First-principles data

the reaction WH2Cp2* → WH2(cyclo[CCHCHCHCH])(Cp)* + H* on W(110) / rev-vdW-DF2 (remark: this method missed its lab check; it probably has a faster way to split) / ETS − EIS, with the adsorbed reactant as initial state: 0.75 eV / transition-state energy referenced to the vapor-phase reactant: -4.26 eV
1L-GeSe in the SnS-type phase, biaxial strain of +2%, optimized from a polar starting geometry / PBEsol (remark: not checked against measurements) / vacuum-aligned VBM (upper-side vacuum): -4.638 eV / energy of the conduction band bottom with the top-side vacuum level set to zero: -3.581 eV
TiN(111), with a full layer of NH in the places of the next N versus methylated amorphous SiO2 (a model of SiOCH), with 2.8 Si-CH3 and 1.4 OH per nm², initial uptake of bis(ethylcyclopentadienyl)ruthenium with no inhibitor, precursor at 10 Pa / transition-state theory on r²SCAN+rVV10 (no better than guessing on published processes) (remark: this method missed its lab check on sticking probabilities; first steps on ideal surfaces, not a film's selectivity; one patch of a glass that a learned potential made; the limits are for a further step that takes 1 s or no time; the slab may have a lower form; this approach missed its lab check on selectivity; uptake on NH-covered TiN may be too low; uptake on SiOCH may be too high) / lower limit of log10 of the uptake rate on NH-covered TiN over that on SiOCH (150 °C): -10.7 / upper limit of log10 of the uptake rate on NH-covered TiN over that on SiOCH (150 °C): -6.8
the gas-phase reaction OsO4 → OsO3 + O / CCSD(T)//PBE0-D3(BJ) (remark: not checked against measurements) / bond-breaking enthalpy at 298 K: 423.7 kJ/mol
gaseous Si(NMe2)(OMe), name: (dimethylamido)(methoxo)silicon / ωB97M-V//ωB97X-D3(BJ) (remark: not checked against measurements) / vertical ionisation energy (VIE): 8.66 eV / adiabatic ionization energy: 8.12 eV
NH(a) → H(a) + N(a) dissociation step on the Al/Co-terminated CoAl(110) facet / optB88-vdW//rev-vdW-DF2 (remark: the same calculation in rev-vdW-DF2 missed its lab check) / ETS − EIS, with the adsorbed reactant as initial state: 1.43 eV
the Ru adatom on Ru/Si-terminated Pnma Ru2Si(100), ideal cut, lowest-energy termination / RPBE (remark: the same calculation in r2SCAN missed its lab check on pure metals' adatoms; may include the magnetism of the slab's underside; uses lower magnetic states in which it wasn't relaxed; this ideal face wouldn't be stable in equilibrium) / migration barrier along [010]: 1.35 eV / diffusion activation energy parallel to [010], including the defect formation energy, for the stoichiometric crystal at 300 °C: 1.88 eV / migration energy perpendicular to [010]: 1.72 eV / activation energy Q for diffusion transverse to [010], formation plus migration, at exact stoichiometry and 300 °C: 2.25 eV
wurtzite-type GaN(0001) capacitor with Ta-terminated TaC(111) electrodes at zero bias, 8 cation planes thick, rock-salt TaC strained to fit the film, single domain, planes counted from the interface that the polarization points away from / r²SCAN+rVV10 (remark: not checked against measurements; an interface reacted) / out-of-plane polar displacement of cations relative to anions in cation layer 7: 0.65 Å / out-of-plane polar displacement of cations relative to anions in cation layer 8: -1.89 Å
Ti(CH3)Cl on N/Ti-terminated TiN(100) / rev-vdW-DF2 (remark: this method missed its lab check) / formation energy relative to Ti(s), CH4(g), HCl(g) and H2(g): -1.43 eV
grain-boundary S in fcc Rh, S11 (113)[1-10] symmetric tilt boundary, on a Rh site at a distance of 1.3 Å from the grain boundary plane, 1 solute atom per 0.84 nm² of boundary / r2SCAN (remark: this method missed its lab check) / segregation energy ΔE_seg from a bulk Rh substitutional site (negative if bound): -0.63 eV
the reaction CH3C(O)2CC(CH)O* → CH3C(O)O* + CHC(C)O* on Ru(10-15) / rev-vdW-DF2 (remark: not checked against measurements) / reaction energy with each species adsorbed separately: -0.98 eV
HBr adsorbed on AlN(0001) with NH2 on 3/4 of the top Al atoms and NH3 on the remaining 1/4, undissociated, 1.00 molecules/nm² / r²SCAN+rVV10 (remark: the slab has an unscreened polarization field; at best metastable, as a reacted form is lower in r2SCAN+rVV10) / nearest nonbonded approach of adsorbate Br to surface N: 3.13 Å / largest adsorption-induced change in Br-H bond length: 0.008 Å
β-gallium(III) oxide (C2/m), Be incorporated on the Ga sublattice (Be(Ga)), lowest formation energy configuration for each q / DD-r²SCAN (remark: not checked against measurements) / relaxation volume of the defect with charge 0: -6.0 Å3
non-crystalline In-Ga oxide of metal composition In:Ga = 1:1, O atom (bonded to 3 In and 1 Ga; 2.66 Å from the defect) at an O vacancy holding one H (charge +1; as H on metal; the missing O was bonded to 1 In and 3 Ga; nearest metals Ga at 1.8 Å, In at 2.0 Å, Ga at 2.5 Å, Ga at 2.7 Å and Ga at 3.0 Å) / LAK on r²SCAN geometries (remark: such values missed their lab check; a learned potential made the glass) / C_Q(¹⁷O): 2.33 MHz
CaNi12B6 (R-3m), r2SCAN structure / LAK / ρ₀λ product along a (constant mean free path approximation): 14.4 ×10⁻¹⁶ Ω m² / ρλ along the c axis at constant λ: 13.6 ×10⁻¹⁶ Ω m² / product of bulk resistivity and electron mean free path ρ0λ (constant λ, conductivity averaged over directions): 14.1 ×10⁻¹⁶ Ω m²
exchange reaction MoF6(g) + Al(CH3)2Cl(g) → MoClF5(g) + Al(CH3)2F(g) / ωB97X-D3(BJ) / change in entropy from reactants to products at 298 K and 1 bar: 16.6 J/(mol K) / ZPE contribution to the enthalpy of reaction: -0.8 kJ/mol
clean Si(100)-p(2×2) surface with asymmetric dimers, Ge atom (in Cl2Ge; bonded to 2 Cl, and to Si of the surface) of reacted GeCl4 (split into Cl2Ge (on Si) and 2 × Cl (on Si)), adsorbate coverage of 0.85 per nm² / HSE06 ΔSCF on r²SCAN+rVV10 geometries (remark: its lab check passed, but had no case like this; a 3p hole stands in for the 3d one; other products may be lower; less sure, as electrons probably drifted into a level that the hole pulls down) / Ge 3d5/2 BE (vs. E_vac of the adsorbate-free surface, one-point calibration to experiment): 35.97 eV
ruthenium aluminide (RuAl) (Pm-3m), freestanding 1.56-nm-diameter nanowire oriented along the [111] direction, 74-atom Al37Ru37 repeat unit / r2SCAN (remark: not checked against measurements; magnetic here, unlike the bulk, perhaps spuriously) / excess energy with respect to bulk at 0 K: 0.556 eV per atom / energy relative to bulk, normalised to the nominal surface area (T = 0 K): 2.61 J/m²
the aqueous equilibrium [Cu(H2O)4]⁺ + C3H3N2⁻ ⇌ [Cu(C3H4N2)(OH)] + 3 H2O, ligand, in any protonation state: imidazole / ωB97M-V/SMD//B3LYP-D4 with 12 explicit outer waters plus a DLPNO-CCSD(T) correction found without them (remark: the same calculation in ωB97M-V/SMD missed its lab check; the method's mean absolute error on like measurements is 2.3 log units) / binding constant expressed as log10 K at 25 °C: 16.6
CH3CH(CH3)OH adsorbed on Al-terminated γ-TiAl(110) / rev-vdW-DF2 (remark: this method missed its lab check) / surface binding energy of the adsorbate, Eb (negative if bound): -0.85 eV / ΔE_form with CH4, H2O and H2 gases as the energy reference: 1.28 eV
2H-MoS2 (P63/mmc) with Ta on 2% of the Mo sites (3.7×10²⁰ cm⁻³), bulk layered crystal, periodic array of neutral dopants, at the undoped r2SCAN+rVV10 lattice, no spin-orbit coupling / LAK on r²SCAN+rVV10 geometries (remark: not checked against measurements) / calculated bandgap of the undoped material: 1.080 eV
indium gallium zinc oxide (ZnInGaO4) (R3m), Zr incorporated on the In sublattice (Zr(In)) / r2SCAN / QTAIM charge of the Zr atom with the defect in the +1 charge state: 2.70 e
an isolated pair of neutral Bi atoms, lowest electronic state found, relative to the separate atoms / scalar-relativistic r²SCAN (remark: not checked against measurements; lacks spin-orbit coupling, which matters here) / E_int at R = 2 Å: 5.014 eV / E_int at R = 2.2 Å: 0.304 eV / E_int at R = 2.4 Å: -1.635 eV / E_int at R = 2.6 Å: -2.161 eV
gas-phase reaction SeH(OSiMe3) → Se + SiMe3(OH) / r²SCAN-D4//PBE0-D3(BJ) (remark: not checked against measurements) / ΔrH(298 K): 93.1 kJ/mol
a-Si2N2O with mixed termination (1.7 NH2 + 3.4 OH + 3.4 NH per nm²), reaction O-H* + PCl3 → O-PCl2* + HCl, 1.18 nm² periodic slab model / rev-vdW-DF2//r²SCAN+rVV10 (remark: not checked against measurements; its edge-sharing tetrahedra may be unusually reactive; one patch of a glass that a learned potential made; the slab has a lower form) / energy of the separated products relative to the separated reactants: -0.29 eV / ΔE_rxn (separated reactants → separated products, surface annealed): -0.40 eV
Bi3SbTe6 (R-3m), Al in an interstitial position (Al(i)), ordered alloy / r²SCAN+rVV10 with HSE06 band edges (remark: a lower state may be missing; spin-orbit coupling matters here, and is left out; this method missed its lab check) / (3+/+) transition level above the valence band: 0.38 eV / (3+/+) transition level below the conduction band: 0.32 eV
non-crystalline Ga-Zn oxide of metal composition Ga:Zn = 1:1, O atom (bonded to 1 Ga and 3 Zn; 2.62 Å from the defect) at interstitial H (charge +1; as a hydroxyl; nearest metals Ga at 2.2 Å, Zn at 2.4 Å, Zn at 2.5 Å, Zn at 2.6 Å and Ga at 2.7 Å) / HSE06 on r²SCAN geometries (remark: such values missed their lab check; a learned potential made the glass; the sign means little, as η is near 1) / C_Q(¹⁷O): -3.90 MHz
charge-compensated Mo-doped monoclinic ZrO2 (P21/c) with Mo on 12.5% of the metal sites and metal vacancies on 6.25% of the metal sites, stress-free, Zr26Mo4O64 SQS supercell, one configuration / HSE06 on r²SCAN+rVV10 geometries (remark: not checked against measurements) / ΔE_HOMO relative to the polar Pca2_1 phase, aligned at the anions: 0.01 eV / ΔE_CBM vs polar Pca21 phase (anion alignment): -0.49 eV
β-silicon nitride, native N interstitial (N(i)), total magnetization (μB): 0 for q = +1, 1 for q = 0 / DD-r²SCAN (remark: such values missed their lab check) / lattice relaxation energy in charge state +1, starting from the relaxed structure of charge state 0: 1.08 eV / Huang–Rhys factor on the q = +1 potential energy surface, starting from the q = 0 structure: 13 / accepting-mode phonon energy ħΩ for charge state +1, along the +1/0 configuration coordinate: 77 meV / lattice relaxation energy in charge state 0, starting from the relaxed structure of charge state +1: 1.17 eV / Huang–Rhys factor on the q = 0 potential energy surface, starting from the q = +1 structure: 13 / accepting-mode phonon energy ħΩ for charge state 0, along the +1/0 configuration coordinate: 81 meV
baddeleyite-type hafnia, native O interstitial complexed with Sn incorporated on the Hf sublattice (O(i)–Sn(Hf)), charge 0, on the O site with 3 Hf at 2.04 to 2.14 Å, atom: Sn with 7 O at 2.04 to 2.23 Å, part of the defect / HSE06 ΔSCF on r²SCAN geometries (remark: such values missed their lab check, which had only other elements) / Sn 3d binding energy minus that of tin substituting for hafnium in charge state 0: 0.19 eV
single Cu adatom on Cu(111) with a 3:1 Cu:Ta mixed surface layer / transition-state theory on RPBE with r²SCAN+rVV10's prefactor (remark: not checked against measurements; the added element's arrangement is assumed; only a scale, as the barrier is under 3 kT) / site-to-site jump frequency per path along the easiest direction at 400 °C: 1.9e+11 s⁻¹
Zr-substituted perovskite SrTiO3 (2 Zr on Ti sites per 8 formula units), one quasi-random cell, stress-free, space group Cmc21, pseudocubic axes a ≤ b ≤ c / LDA (remark: the same calculation in r2SCAN+rVV10 missed its lab check; the cell is polar, so this may be a frozen ferroelectric's response; its symmetry isn't settled; omits the quantum motion that keeps real SrTiO3 non-polar) / soft-mode frequency along the a axis: 8 cm^-1 / frequency of the soft mode polarized along b: 8 cm^-1 / soft phonon frequency for polarization along c: 129 cm^-1 / soft-mode fraction of the ionic dielectric constant along a: 0.98 / fraction of the b-axis ionic permittivity due to the soft mode: 0.98 / ratio of the soft-mode dielectric strength to the ionic permittivity along c: 0.18